β-Si3N4(0001) with 6.0 F and 6.0 NH per nm², etch step (*N)SiF3 + CHF3(g) → *N(CHF2) + SiF4(g) (CHF3 breaking the last Si-N back bond; once the site has reacted with 2 HF), 1.50 nm² cell | r2SCAN+rVV10 | Bader charge on the reacting Si atom in the transition state: 3.36 e | Bader charge on the reacting N atom in the transition state: -2.15 e | Bader charge on the reacting C atom in the transition state: 1.63 e | Bader charge on the reacting F atom in the transition state: -0.86 e
clean Si0.25Ge0.75(001)-2×1, strained to the lattice of Si (−3.0%), reaction PH3(g) → PH2* + H* (dissociative adsorption) at the two atoms of one dimer (bare Si and bare Si), 2.36 nm² cell | HSE06-D3(BJ)//r2SCAN+rVV10 (remark: r2SCAN+rVV10 missed its lab check on barriers; one random arrangement of the alloy) | forward reaction barrier from the adsorbed state: 0.81 eV | apparent barrier referenced to separated reactants: -0.53 eV | reverse barrier: 1.81 eV
gaseous Mo(OMe)4, name: tetramethoxomolybdenum | ωB97M-V//ωB97X-D3(BJ) (remark: a ground state's spin is unsure) | cation relaxation energy (E_relaxed − E_neutral geometry): -0.56 eV
3C-SiC (F-43m, #216), substitutional Te impurity at the C site | HSE06 hybrid DFT (remark: a less sure level; may be too deep) | E(+1/+2) - E_VBM: 1.87 eV | E_CBM - E(+1/+2): 0.36 eV | E(0/+1) - E_VBM: 2.17 eV | E_CBM - E(0/+1): 0.06 eV
unmodified copper (111), ordered monolayer of the thiol C6H6S (R-SH → RS* + ½ H2, R = phenyl) | optB88-vdW on rev-vdW-DF2 geometries (remark: not checked against measurements; without the metal adatoms that real thiolates bind; a small difference, which magnifies errors) | reaction energy ΔEr per molecule inserted into the monolayer (from 3.64 to 4.55 molecules/nm², negative if downhill): -1.2 eV | reaction energy ΔEr per molecule inserted into the monolayer (from 4.55 to 5.21 molecules/nm², negative if downhill): 0.5 eV
the gas-phase dissociative ionization e⁻ + c-C4F7 → c-C4F6⁺ + F + 2 e⁻, parent molecule: heptafluorocyclobutyl radical | B2GP-PLYP-D3(BJ)//ωB97X-D3(BJ) (remark: not checked against measurements) | thermodynamic energy threshold E_thr at 0 K: 13.25 eV
PdSi (Pnma, #62), glide by [010] on the (101) slip plane, spacing of the two atomic layers either side of the cut: 1.55 Å, lattice constants in the order b < a < c | r2SCAN meta-GGA | Burgers vector magnitude of the slip: 3.446 angstrom
gaseous HfCl2(OMe)2⁺, doublet, cation of: dichlorodimethoxohafnium | ωB97X-D3(BJ) | O–Hf–O angle: 103 degrees
gas-phase reaction WEt6 → WEt5 + Et | r2SCAN-D4//PBE0-D3(BJ) | BDE_298: 110.4 kJ/mol
V2B3 (Cmcm, #63) | r2SCAN + Boltzmann transport (remark: this method missed its lab check) | ρph along the a axis at 373 K: 17.9 μΩ cm | ρb(373 K), phonon-limited: 23.2 μΩ cm | ρph along the c axis at 373 K: 14.8 μΩ cm | directionally averaged electron-phonon resistivity at 373 K: 18.0 μΩ cm
bare Ir(111), O atom (bonded to H and C, and to Ir of the surface) of intact adsorbed MeOH, coverage 0.98 per nm² | r2SCAN ΔSCF on r2SCAN+rVV10 geometries (remark: not checked against measurements) | core-level O 1s binding-energy shift (relative to O bonded to H and C in gaseous MeOH, after adding the adsorbate-free surface's work function): -0.61 eV | initial-state part of the O 1s shift (relative to O bonded to H and C in gaseous MeOH, after adding the adsorbate-free surface's work function): 2.92 eV | final-state (screening) part of the O 1s shift (relative to O bonded to H and C in gaseous MeOH, after adding the adsorbate-free surface's work function): -3.53 eV
amorphous HfO2 film surface with an areal OH density of 6.7/nm², reaction O-H* + HfCl4 → O-HfCl3* + HCl at a full inhibitor layer of bis(dimethylamino)dimethylsilane (bound by SiMe2(NMe2)2 + H* → SiC4H12N* + C2H7N; 1.7 per nm²), less one molecule per cell,, lateral cell area: 1.19 nm² | optB88-vdW//r2SCAN+rVV10 (remark: not checked against measurements; from a constrained structure, not a true saddle; one patch of a glass that a learned potential made; the true top may be higher) | transition-state energy referenced to the reactants at infinite separation: -1.33 eV | transition-state energy relative to the adsorbed state: 0.73 eV | shift of the transition-state energy by the inhibitor, inhibited less uninhibited surface, each at its best site: 0.17 eV
carbon-doped oxide (SiCOH) with one CH3 for every three Si (amorphous Si30C10O55H30 model), reaction Si-O + H2O → Si-OH + H-O of one molecule with one Si-O bond, for cleavage of one 1.62 Å bond selected for a low transition-state energy, where the attacked Si has 4 O neighbors and the departing O has 2 Si neighbors, with an Si–O–Si angle of 122° | r2SCAN+rVV10 (remark: not checked against measurements; the glass is a bond-switching model) | energy of the unreacted molecule adjacent to the bond vs. the isolated molecule and guest-free glass: -0.42 eV
stepwise complex formation reaction [Co(H2O)6]²⁺ + Cl⁻ ⇌ [CoCl(H2O)5]⁺ + H2O in aqueous medium | PBE0-D3(BJ)/SMD//B3LYP-D4 with 12 explicit outer waters (remark: the same calculation in ωB97M-V/SMD missed its lab check; the method's mean absolute error on like measurements is 2.2 log units) | log₁₀ K_bind (25 °C): 1.4
the reaction Ru(PF3)* → Ru* + PF3* on Ru(0001) precovered with 9.8 O per nm², 1.02 nm² cell | rev-vdW-DF2 (remark: this method missed its lab check on clean surfaces' barriers; the barrier may be too high, as the path starts above the reactants' lowest state; the saddle has no imaginary mode on a rigid slab; the clean surface's value is doubtful) | difference in gas-referenced transition-state energy between the covered and clean surfaces (covered − clean): 1.73 eV
reaction Al(CH3)3* → Al(CH3)2* + CH3* on Al/Ni-terminated NiAl(110) precovered with 7.5 Cl per nm², simulation cell of 0.94 nm² in the surface plane | harmonic transition-state theory on rev-vdW-DF2 (remark: this method missed its lab check on clean surfaces' barriers; the layer rearranges into a higher form than its reference, and a lower one may exist) | log10 of the reverse rate coefficient in s⁻¹ per surface site at 300 °C, for unit coverages of the reacting species: 1.6
MoIr3 (P63/mmc), r2SCAN structure | r2SCAN + Boltzmann transport with a constant mean free path (remark: not checked against measurements) | transverse orbital magnetoresistance Δρ/ρ at Bλ = 100 T nm (averaged over three axes): 0.84 % | transverse orbital magnetoresistance Δρ/ρ at Bλ = 1000 T nm (averaged over three axes): 29 % | longitudinal orbital MR (three-axis average, field × mean free path = 100 T nm): 0.20 % | longitudinal orbital MR (three-axis average, field × mean free path = 1000 T nm): 4.6 %
the gas-phase dissociative ionization e⁻ + SnH3(NCO) → SnH3 + NCO⁺ + 2 e⁻ | ωB97M-V//ωB97X-D3(BJ) (remark: not checked against measurements) | thermodynamic energy threshold E_thr at 0 K: 15.53 eV
gaseous MoCl(CO)2, name: dicarbonylchloromolybdenum | CCSD(T)//ωB97X-D3(BJ) (remark: not checked against measurements; a ground state's spin is unsure) | VIE: 8.44 eV | AIE: 7.92 eV | vertical electron affinity: 2.16 eV | electron affinity (adiabatic): 2.57 eV
hydrogen-terminated Si(001) 2×1 surface, band of the wag of GeH2 bonded to two Si (mixed with the twist of GeH2 bonded to two Si; one mode per cell) at the reacting site before the step H* + H* → H2(g) (with one atom from each of two neighbouring top atoms that aren't dimerised (SiH-H and GeH-H); each site atom also has an outer H), lateral cell size 2.4 nm² | DFT (PBEsol) | ω_harm: 562 1/cm
amorphous In-Ga-Zn oxide (In:Ga:Zn = 1:3:6), O atom (bonded to 1 Ga and 3 Zn at 1.87 to 2.14 Å), defect-free, quenched sample 2 | HSE06 on r2SCAN geometries (remark: such values missed their lab check; a learned potential made the glass) | nuclear quadrupole coupling constant C_Q of ¹⁷O: 2.33 MHz
Σ59 (7-13)[11-2] symmetric tilt grain boundary in fluorite CoSi2 | r2SCAN meta-GGA (remark: may include another fault beside the boundary; a lower structure may exist) | distance from the centre of the largest interstitial void to the nearest atomic nucleus: 2.30 angstrom
gas-phase dissociative ionization e⁻ + PtMe3 → PtMe2 + CH3⁺ + 2 e⁻ | PBE0-D3(BJ)//ωB97X-D3(BJ) (remark: not checked against measurements) | thermodynamic energy threshold E_thr at 0 K: 11.30 eV
first transition state in the aqueous cleavage of the Si-Si bond of Si(BH3⁻)(SiH3)(OH)-SiH3 (a cluster model of silicon with boron) by HF, 3 further explicit waters, etchant at 1 mol/L, direct path with no adduct; at this point: Si-F forms, Si-Si breaks and 2 H transfers | B3LYP-D4/C-PCM | Si-Si bond distance (bond to the leaving group): 3.175 angstrom | imaginary-mode frequency νi (magnitude): 60 1/cm | d(Si–F) of the forming bond: 1.722 angstrom | angle between the incoming and leaving groups at the reaction center: 170 degrees
adsorbed C2H6 on the hydroxylated (-111) surface of monoclinic ZrO2, with 4.5 bridging OH groups per nm², adsorbed as the whole molecule, 0.75 per square nanometre | rev-vdW-DF2//r2SCAN+rVV10 (remark: not checked against measurements) | Ead (negative values indicate attraction to the surface): -0.29 eV
amorphous indium gallium zinc oxide with an atomic ratio of In:Ga:Zn = 2:1:2, O atom (bonded to 1 In, 1 Ga and 2 Zn at 1.87 to 2.16 Å), non-defective cell, melt-quench realization 2 | r2SCAN with semicore states (remark: such values missed their lab check; a learned potential made the glass; the sign means little, as η is near 1) | nuclear quadrupole coupling constant C_Q of ¹⁷O: 2.54 MHz
amorphous In2O3, O atom (bonded to 4 In at 2.11 to 2.18 Å), defect-free, quenched sample 1 | r2SCAN meta-GGA (remark: such values missed their lab check; a learned potential made the glass) | nuclear quadrupole coupling constant C_Q of ¹⁷O: 3.08 MHz | electric-field-gradient (EFG) asymmetry η: 0.37
AuAl2 (Fm-3m, #225), O at an interstitial site, P_H2O = P_H2 = 1 bar, solid solution only, compounds not considered | RPBE on rescaled r2SCAN geometries (remark: not checked against measurements) | base-10 logarithm of the solid solubility of oxygen at 100 °C in atoms per matrix atom: -11.9 | base-10 logarithm of the solid solubility of oxygen at 400 °C in atoms per matrix atom: -7.0 | base-10 logarithm of the solid solubility of oxygen at 800 °C in atoms per matrix atom: -4.6
one HF molecule on free-standing monolayer 1H-WSe2 with two Se vacancies, one in each face and as close as they can be, dissociated and chemisorbed | r2SCAN+rVV10 (remark: one such state, which may not be the lowest) | centre-of-mass distance to the sheet's mid-plane: 1.20 angstrom | in-plane separation between the molecular center of mass (COM) and the center of the defect: 0.03 angstrom | Bader charge of the molecule's atoms together: -1.12 e | closest H(molecule)···W(sheet) contact: 1.86 angstrom | closest F(molecule)···W(sheet) contact: 2.19 angstrom | F-H distance between the molecule's formerly bonded atoms: 2.275 Å
the reaction AlH(N(CH3)3)* → AlH* + N(CH3)3* on Pt(111) | harmonic transition-state theory on rev-vdW-DF2 (remark: this method missed its lab check on barriers; a pose with a barely broken bond is lower) | log10(kf/s⁻¹) at 200 °C: 6.0 | log10(kf/s⁻¹) at 300 °C: 7.2 | log10(kf/s⁻¹) at 400 °C: 8.1
a-MoO3 with 4.1 OH/nm² (Mo native oxide model), reaction O-H* + Ru(acac)3 → O-Ru(acac)2* + Hacac (Ru(acac)3 = tris(acetylacetonato)ruthenium), lateral cell area: 1.46 nm² | optB88-vdW//r2SCAN+rVV10 (remark: not checked against measurements; one patch of a glass that a learned potential made) | reaction energy from the separated reactants to the separated products: -1.23 eV
amorphous indium gallium zinc oxide with an atomic ratio of In:Ga:Zn = 10:1:1, O atom (bonded to 4 In; 2.79 Å from the defect) at interstitial H (charge -1; as a hydroxyl; nearest metals In at 2.6 Å, In at 2.7 Å, In at 2.7 Å, In at 2.8 Å and In at 2.9 Å) | r2SCAN meta-GGA (remark: such values missed their lab check; a learned potential made the glass; it may ionize in a larger cell; metals trap two of the electrons, and in HSE06 such forms are almost never as stable as charge +1) | nuclear quadrupole coupling constant C_Q of ¹⁷O: 2.16 MHz | electric-field-gradient (EFG) asymmetry η: 0.76